Simulation summary

crystal  symmetry  method  valence-band spin splitting [meV]  VB spin-splitting coefficient α [eV Å]  spin-orbit-induced spin splitting in the conduction band [meV]  spin-splitting coefficient αCB [eV Å]
AlPSe4  C2/c  r2SCAN + spin-orbit coupling  0.00  0.00  0.00  0.00